Calculated properties

ordered Hf0.5Zr0.5O2 (Pc), Ga–C defect pair (Ga_Hf–C_O), polar orthorhombic phase, Hf and Zr in alternate (001) planes, charge +3, at a 3-fold site of O, C1 symmetry, local vibrational mode: the 2nd highest of 4 by PBEsol at r2SCAN's lattice (remark: its lab check passed, but had no case like this; the structure may be metastable in r2SCAN) -> harmonic wavenumber 943 cm-1
V_N + 2H defect close to the interface of Si3N4 on the polar faces of GaN, 6.0 Å from the Si3N4/N-face GaN(000-1) interface (interface 2), on the GaN side by TASK (remark: one site in one model; a metastable level in HSE06; its depth differs with its charge; the same calculation in HSE06 missed its lab check) -> transition level above valence band of GaN (+3/+2) 1.93 eV, transition level above valence band of GaN (+2/+1) 0.68 eV
InGaAs2, recoiling As atom, CuAu-ordered zinc blende structure, bonded to 2 Ga and 2 In, 144-atom cell at 0 K, kicked about 3° off [-1-1-1], 2° from pointing at a bonded neighbour, on a line that passes 0.1 Å from the In atom 2.6 Å ahead, one trajectory after a recoil of 11.9 eV by r2SCAN molecular dynamics -> potential energy over the perfect crystal's (at 7.11 fs) 1.11 eV, potential energy over the perfect crystal's (at 9.25 fs) 2.04 eV, potential energy over the perfect crystal's (at 13.91 fs) 5.08 eV, potential energy over the perfect crystal's (at 20.15 fs) 8.32 eV, potential energy over the perfect crystal's (at 27.17 fs) 5.48 eV, potential energy over the perfect crystal's (at 39.95 fs) 1.66 eV
Si(100)-2×1 fully terminated by H–Si–Si–H dimers, reaction Si-H* + LaCp3 → Si-La(C5H5)2* + CpH (ligand exchange on a hydrogen-ended surface), slab area 1.18 nm² per cell by r2SCAN+rVV10 (remark: its k-points omit Γ, so the gap may be too wide) -> highest occupied level of the slab (before the step, relative to vacuum) -5.25 eV, lowest unoccupied level of the slab (before the step, relative to vacuum) -3.56 eV, highest occupied level of the slab (after the step, with any gaseous product gone, relative to vacuum) -4.58 eV